First-principles data

| crystal | case | functional | remark | bulk-referenced electron affinity (positive polarization face) [eV] | depth of the bulk conduction band minimum below the vacuum level of the negative polar face [eV] |
|---|---|---|---|---|---|
| Pca2_1 Hf₀.₅Zr₀.₅O₂ (111) slab in vacuum (5 cation layers) | polar axis c, Hf and Zr in alternate planes, at +1.5% biaxial strain, with 1 × (OH⁻ added on the positive face and H⁺ added on the negative face) per 47 Å² cell | one-shot HSE06 on r2SCAN+rVV10 orbitals and geometries | not checked against measurements; sensitive to the arrangement of H; the k-mesh can miss a band edge | 2.00 | 1.31 |